According to HSE06+D3(BJ), an O vacancy with added NH near the interface of amorphous HfO2 on monolayer WS2 (1.1 Å into the amorphous HfO2 from interface 1) (remark: one site in one model; a metastable level; this method missed its lab check) has a transition level above valence band of monolayer WS2 (+1/0) of 0.37 eV. According to RPBE, a single Pt adatom at an A step (with a square microfacet) of Ti(0001) (remark: the same calculation in r2SCAN+rVV10 missed its lab check on barriers) has a hopping barrier on the upper terrace of 0.246 eV, a hopping barrier along the step's foot of 0.392 eV, a barrier for descending the step by a hop, from its upper edge of 1.167 eV, a Ehrlich-Schwoebel barrier by a hop (descent saddle less terrace saddle) of 0.908 eV, a barrier for descending the step by exchange, from its upper edge of 0.629 eV and a Ehrlich-Schwoebel barrier by exchange (descent saddle less terrace saddle) of 0.370 eV. At the DFT (r2SCAN) level, an O atom (bonded to 1 In and 2 Ga; to 2 In and 2 Ga without the defect; 1.82 Å from the defect) at an O vacancy (charge +2; the missing O was bonded to 1 In and 2 Ga; nearest metals Ga at 2.1 Å, In at 2.1 Å, Ga at 2.2 Å, Ga at 2.6 Å and Ga at 3.4 Å) in amorphous indium gallium oxide with an atomic In:Ga ratio of 1:2 (remark: not checked against measurements; a learned potential made the glass; without the cell's charged background, about 0.2 eV higher per unit of positive charge; with the core hole its sign may differ) shows an initial-state O 1s binding-energy shift (relative to its element's mean in the defect-free film) of 0.04 eV and an initial-state O 1s binding-energy shift (relative to the same atom without the defect) of 0.32 eV. According to r2SCAN ΔSCF on r2SCAN+rVV10 geometries, a Cl atom (bonded to P and In of the surface) of reacted ClF3 (split into Cl (on In and P), 2 × F (on In) and F (on P)) on clean (110)-oriented InP surface (0.68 nm⁻² coverage) (remark: not checked against measurements; other products may be lower) has a core-level Cl 2p3/2 binding-energy shift (relative to Cl bonded to 3 F in gaseous ClF3) of -7.88 eV, an initial-state part of the Cl 2p3/2 shift (relative to Cl bonded to 3 F in gaseous ClF3) of -4.97 eV and a final-state (screening) part of the Cl 2p3/2 shift (relative to Cl bonded to 3 F in gaseous ClF3) of -2.91 eV. At the harmonic transition-state theory on r2SCAN+rVV10//rev-vdW-DF2 level, the reaction CH$_3$C(CH)CH$_2$* → CH$_3$CCH$_2$* + CH* on Al/Cu-terminated η2-CuAl(001) (axes b < c < a) (remark: the same calculation in rev-vdW-DF2 missed its lab check on barriers) shows a log10 of the forward rate constant in s⁻¹ (200 °C) of -11.5, a log10 of the forward rate constant in s⁻¹ (300 °C) of -7.3, a log10 of the forward rate constant in s⁻¹ (400 °C) of -4.4 and a log10 of the backward rate constant in s⁻¹ (300 °C, per site at unit coverages) of -1.4. According to hybrid DFT (HSE06), Co on Y's site in cubic Y2O3 (Ia-3) (charge -2, spin 1, on the Y site with 6 O at a mean 2.28 Å, about C1 symmetry, nucleus: Y with 6 O at 2.23 to 2.36 Å, 3.27 Å from the atom with the most spin) (remark: hardly checked against measurements for such a metal; the isotropic part lacks core polarization) has an isotropic ⁸⁹Y hyperfine coupling a of 3.38 MHz and an axial ⁸⁹Y hyperfine coupling b (A∥ = a + 2b) of 0.41 MHz. According to RPBE//rev-vdW-DF2, Hf(NH$_2$)Br$_2$ on Hf/N-terminated HfN(100) (remark: the same calculation in rev-vdW-DF2 missed its lab check) has a formation energy (against Hf(s), HBr(g), NH3(g) and H2(g)) of -4.56 eV. At the harmonic transition-state theory on optB88-vdW//rev-vdW-DF2 level, the surface reaction N2H4(ads) → 2 NH2(ads) on Rh(111) with 1.3 preadsorbed Cp ligands per nm² (slab area 1.57 × 10⁻¹⁴ cm² per cell) (remark: the same calculation in rev-vdW-DF2 missed its lab check on clean surfaces' barriers) shows a log10 of the forward rate constant in s⁻¹ (200 °C) of 11.0, a log10 of the forward rate constant in s⁻¹ (300 °C) of 11.4, a log10 of the forward rate constant in s⁻¹ (400 °C) of 11.7 and a log10 of the backward rate constant in s⁻¹ (300 °C, per site at unit coverages) of -1.6. According to DFT (r2SCAN), iridium diffusing by the vacancy mechanism in cubic Ag (Fm-3m, No. 225) (occupying the Ag lattice site, associated with a missing Ag atom) has a Bader charge of Ir (at the transition state) of -0.40 e, a magnetic moment of Ir (at the transition state) of 0 μB, a relaxation volume (at the transition state) of -6.7 Å³ and a shortest Ir-Ag distance (at the transition state) of 2.66 Å. According to rev-vdW-DF2, BH$_3$* → BH$_2$* + H* on Mo(321) precovered with 16.2 B/nm² (A = 1.11 nm²) (remark: this method missed its lab check on clean surfaces' barriers; the barrier may be too high, as the path starts above the reactants' lowest state; the surface itself rearranges; the layer rearranges into a higher form than its reference, and a lower one may exist; the search may have missed a lower arrangement of the layer) has an activation barrier from the adsorbed reactant of 0.65 eV, a reverse activation barrier from the separately adsorbed products of 0.74 eV, an energy of the transition state relative to the gas-phase reactant of -2.10 eV and an energy of the transition state less that on the clean surface, both relative to the gas of 0.75 eV. According to r2SCAN+rVV10, the band of the rock of CH3 bonded to N (the 2nd highest in wavenumber of 4 such; one mode per cell) at the reacting site after the step N-H* + Hf(NMe2)4 → N-Hf(NMe2)3* + HNMe2 on amorphous Si$_3$N$_4$ with 4.3 NH$_2$/nm² and 4.3 NH/nm² (simulation cell of 1.2 nm²) (remark: one small patch, and a learned potential made the glass; the product may have lower forms) has a share of the named motion in the band of 79 %. At the ωB97M-V/SMD//B3LYP-D4 level, aqueous-phase scission of the scandium–nitrogen bond in Sc(OH)$_2$(H$_2$O)-NHSc(OH)$_2$(H$_2$O) (a molecular model for ScN) by the HF$_2$⁻ ion (with 3 extra explicit water molecules and 1 M etchant, route where the new group first attaches to the metal) (remark: this method missed its lab check; the change with temperature is unreliable; the metal has fewer neighbors than in many solids, so may react far more easily than its film; the metal may hold too few waters; ωB97M-V's barriers on metals are below measured ones; forms with a further bridge, which can be much lower, were left out) shows a log10 of the Eyring rate per bond in s⁻¹ (80 °C, 1 mol/L of etchant) of 5.8. At the ωB97X-D3(BJ) level, the reactant-side complex (gas-phase ligand exchange, WCl$_5$ + Al(C$_2$H$_5$)$_3$ → W(C$_2$H$_5$)Cl$_4$ + Al(C$_2$H$_5$)$_2$Cl) (doublet state) shows a W-Cl distance (bond that the reaction breaks) of 2.38 Å, a W-Cl Mayer bond order (bond that the reaction breaks) of 0.80, a Al-C distance (bond that the reaction breaks) of 1.98 Å, a Al-C Mayer bond order (bond that the reaction breaks) of 0.96, a W-C distance (bond that the reaction forms) of 3.68 Å and a W-C Mayer bond order (bond that the reaction forms) of 0.03. At the r2SCAN+rVV10 level, one H2 molecule on free-standing monolayer 1H-WS2 with a vacancy of one W and three of its S neighbours (cut from the upper face) (dissociated and chemisorbed) (remark: the defect has reconstructed, with an atom moved to another site; one such state, which may not be the lowest) shows a height of its centre of mass above the sheet's mid-plane of 0.56 Å, a lateral distance of its centre of mass from the defect's centre of 1.76 Å, a Bader charge of the molecule's atoms together of -0.67 e, a shortest distance from the molecule's H to the sheet's W of 1.87 Å, a H-H distance between the molecule's formerly bonded atoms of 2.256 Å and a largest displacement of an atom of the sheet of 0.41 Å. According to HSE06 on r2SCAN geometries, a Zn atom (bonded to 4 O; 3.76 Å from the defect) at interstitial H (charge -1; as H on metal; nearest metals Zn at 1.6 Å, Zn at 1.8 Å, Zn at 2.6 Å, Ga at 2.9 Å and Ga at 3.4 Å) in a-In–Ga–Zn–O with cation ratio In:Ga:Zn = 1:3:6 (remark: such values missed their lab check; a learned potential made the glass; usually not the lowest form at this charge; includes a lasting rearrangement of the glass) has a quadrupole coupling C_Q of ⁶⁷Zn of -23.6 MHz. At the r2SCAN+rVV10 level, a supported Mg_2 cluster on bare GaN(10-10) (most favorable adsorption geometry found, cluster unreacted with the surface) (remark: this method missed its lab check; the intact adatom is only metastable) shows a binding energy per atom against isolated adatoms (positive if bound) of 0.01 eV and an energy to detach one atom as an isolated adatom of 0.03 eV.